According to DFT-HSE06, P on Ga's site in zinc-blende GaP (F-43m) (charge +1, spin 1/2, about C3v symmetry, nucleus: Ga with 4 P at 2.36 to 2.37 Å, 9.86 Å from the atom with the most spin, mean of 3 alike) has a net unpaired spin inside the atomic Voronoi polyhedron of 0.004 electrons and a l = 1 component of the spin population in the atom's PAW sphere of 0.002 electrons. At the PBEsol ΔSCF on r²SCAN+rVV10 geometries level, a surface Ta atom (bonded to 6 O, and to O of the adsorbate; 3.7 Å below the adsorbate-free surface's top heavy atom) beside the adsorbed product of the step O-Hf(C5H5)(NMe2)2* + H2O → O-Hf(C5H5)(NMe2)(OH)* + HNMe2 (earlier: HfCp(NMe2)3 binds at O-H and loses NMe2 as HNMe2) on amorphous Ta2O5 surface at a coverage of 4.7 OH per nm² (at a coverage of 0.79/nm²) (remark: its lab check passed, but had no case like this; one small patch, and a learned potential made the glass; the surface is metastable, as it has a lower form; its calibration, in a metal, may not carry over; the product may have lower forms; less sure for a transition metal in a compound) shows a Ta 4f7/2 core ionization energy (relative to the vacuum level of the surface with no adsorbate, calibrated using one experimental peak) of 30.39 eV. According to DFT-r2SCAN, O_i near the SiO2/GaN interfaces (polar faces of GaN) (0.2 Å into the GaN from interface 1, the Ga face, (0001), of GaN against SiO2, bonded to 4 Ga at charge +2, bonded to 3 Ga at charge -2) (remark: one site in one model; not converged with the cell's size; its depth differs with its charge; the same calculation in HSE06 missed its lab check) has an E(0/-1) − EV, with EV of GaN of 1.40 eV and an E(-1/-2) − EV, with EV of GaN of 2.10 eV. At the r²SCAN+rVV10 level, the reaction Si-O + H2S → Si-SH + H-O of one molecule with one Si-O bond in amorphous SiO2 containing one OH for every six silicon atoms (simulated as Si36O75H6) (for one representative 1.59 Å Si–O bond, attacked Si coordinated by 4 O, leaving O by 2 Si, Si–O–Si angle 172°) (remark: barely checked against measurements; the glass is a bond-switching model; probably about 0.2 eV too low, to judge by coupled cluster on molecules; the attacked bond doesn't fully break) shows a saddle-point energy (isolated molecule + pristine glass taken as zero) of 2.21 eV and an activation energy Ea from the lowest-energy pre-reaction state at the bond of 1.97 eV. According to r²SCAN with half a core hole, an O atom (neighbours Ga at 1.86 Å (which has 4 O), Zn at 1.88 Å (4 O), Zn at 2.00 Å (4 O)) in amorphous ternary oxide containing gallium and zinc in a mole ratio of 1 to 2 (quenched, defect-free, sample ID 2, 1 eV broadening applied, energy calibrant: measured ZnO peak) (remark: not checked against measurements; a learned potential made the glass) has an O K-edge XAS peak cross-section (1st of 2 peaks) of 1.31 Mb and a cross section at the 2nd of 2 maxima in the O K-edge NEXAFS of 0.54 Mb. According to DD-r²SCAN, C on Al's site next to Mg on Al's site in α-Al2O3 (R-3c) (in its lowest form at each charge) (remark: not checked against measurements) has a P_min (q = 0), lowest principal value of the elastic dipole tensor Pij (P > 0 for expansion) of 4.3 eV, an intermediate principal elastic dipole component, charge 0 (sign convention: positive = expansive) of 6.2 eV and a largest principal value of the elastic dipole tensor in charge state 0 (positive for lattice expansion) of 15.0 eV. According to harmonic transition-state theory on optB88-vdW//rev-vdW-DF2, the reaction Ni(tmeda)Cl* → NiCl* + tmeda* on Al-terminated NiAl(100) (tmeda: tetramethylethylenediamine) (remark: the same calculation in rev-vdW-DF2 missed its lab check on barriers; no saddle was found on the path) has a log10 of the forward rate constant in s⁻¹ at 200 °C of 8.9, a log10 of the forward rate constant in s⁻¹ at 300 °C of 9.9, a log10 of the forward rate constant in s⁻¹ at 400 °C of 10.6 and a log10 of the reverse rate coefficient in s⁻¹ per surface site at 300 °C, for unit coverages of the reacting species of 11.2. According to a collision-limit estimate on ωB97M-V//PBE0-D3(BJ), the gas-phase reaction Ru(CO)4(PH3) → Ru(CO)4 + PH3 (remark: not checked against measurements) has a maximum possible log10 k∞ at 200 °C, k∞ in s⁻¹ of 4.8, a maximum possible log10 k∞ at 300 °C, k∞ in s⁻¹ of 7.0 and a maximum possible log10 k∞ at 400 °C, k∞ in s⁻¹ of 8.7. According to G0W0@ωB97X-D3(BJ)//ωB97X-D3(BJ), gaseous RhCp(thf) (name: (cyclopentadienyl)(tetrahydrofuran)rhodium) (remark: not checked against measurements) has a binding energy of occupied level 1, counted from the highest, with levels of like energy grouped of 6.0 eV, a binding energy of occupied level 2, counted from the highest, with levels of like energy grouped of 6.1 eV, a binding energy of occupied level 3, counted from the highest, with levels of like energy grouped of 6.8 eV, a binding energy of occupied level 4, counted from the highest, with levels of like energy grouped of 7.2 eV, a binding energy of occupied level 5, counted from the highest, with levels of like energy grouped of 7.7 eV and a binding energy of occupied level 6, counted from the highest, with levels of like energy grouped of 7.8 eV. According to r²SCAN with HSE06 band edges, Nb on Al's site in ScAl7N8 (Cm) (an ordered alloy, on the 2a site with 4 N neighbours at a mean 1.91 Å) (remark: less sure for a partly filled d or f shell; the host's gap may be too narrow) has a transition level ε(2+/+) measured from the VBM of 2.95 eV, a transition level ε(2+/+) measured down from the CBM of 2.39 eV, a transition level ε(+/0) measured from the VBM of 3.54 eV, a transition level ε(+/0) measured down from the CBM of 1.80 eV, a transition level ε(0/-) measured from the VBM of 4.80 eV and a transition level ε(0/-) measured down from the CBM of 0.54 eV. At the DFT-HSE06 level, a vacancy–Mn defect pair (V_Ga–Mn_Ga) in gallium mononitride (charge +2, spin 5/2, about Cs symmetry, nucleus: Mn with 4 N at 1.68 to 1.87 Å, part of the defect and with the most spin) (remark: not checked against measurements; a state with opposed spins is lower; the ground state is unsure; the sign means little, as η is near 1) shows a manganese-55 quadrupolar coupling constant of 26.4 MHz and an EFG asymmetry parameter η of 0.96. At the rev-vdW-DF2 level, HI/Rh(111) (methylcyclopentadienyl precoverage 1.9 nm⁻²) (slab area 1.57 × 10⁻¹⁴ cm² per cell) (remark: this method missed its lab check on clean surfaces; a bond is so stretched that an adsorbate may be little more than its pieces; includes a transfer of charge that depends on the cell, and is probably overstated) shows a chemisorption or physisorption energy (negative if bound) of -0.73 eV. At the optB88-vdW//rev-vdW-DF2 level, Al(CH3)2Cl adsorbed on the CH3-precovered Al-terminated Al3Ta(110) surface (8.6 CH3/nm²) (slab area 1.4 × 10⁻¹⁴ cm² per cell) (remark: the same calculation in rev-vdW-DF2 missed its lab check on clean surfaces; the layer has a lower arrangement that the search missed; it binds differently on the clean surface) shows a change in adsorption energy relative to the clean surface (positive = weaker binding) of 0.78 eV. At the PBEsol + harmonic transition-state theory on rescaled r²SCAN geometries and vibrations level, diffusion of interstitial C in nickel monosilicide (Pnma) (along [010], the slowest diffusion direction) (remark: not checked against measurements; one hop wasn't confirmed by a DFT saddle, so a barrier may be higher; reaching this path from the most stable site may cost more) shows a log10 of the diffusion coefficient in m²/s at 100 °C of -18.7, a log10 of the diffusion coefficient in m²/s at 400 °C of -13.2, a log10 of the diffusion coefficient in m²/s at 800 °C of -10.7, an Arrhenius activation energy Ea of diffusion at 400 °C of 0.91 eV and a common logarithm of the diffusion frequency factor D₀ in m²/s at 400 °C of -6.4. According to RPBE ΔSCF on r²SCAN+rVV10 geometries, a C atom (bonded to H and C, and to 3 Mo of the surface; one of 2 alike) of intact adsorbed C2H2 on pristine molybdenum (110) substrate (at a coverage of 0.89/nm²) has a binding energy of the C 1s photoemission line (zero at the Fermi level, calibrated using one measured line) of 283.62 eV. According to DFT-HSE06, an Y–C defect pair (Y_Al–C_N) in aluminium nitride (lowest formation energy configuration for each q) (remark: a doubtful electronic state; not checked against measurements) has a variation in defect formation energy with Fermi level at the top of the valence band, charge state +3, isotropic volume change of -1.5% of 372 meV, a variation in defect formation energy with Fermi level at the top of the valence band, charge state +3, isotropic volume change of +1.5% of -371 meV, a formation enthalpy change of the defect in charge state +3 with -2% equibiaxial strain in the (001) plane, Fermi energy at the valence-band edge of 442 meV, a formation enthalpy change of the defect in charge state +3 with +2% equibiaxial strain in the (001) plane, Fermi energy at the valence-band edge of -506 meV, an E_form(ε = -1%) − E_form(ε = 0), uniaxial σ ∥ [100], q = +3, EF = EV, lowest-energy orientation of 14 meV and an E_form(ε = +1%) − E_form(ε = 0), uniaxial σ ∥ [100], q = +3, EF = EV, lowest-energy orientation of -123 meV.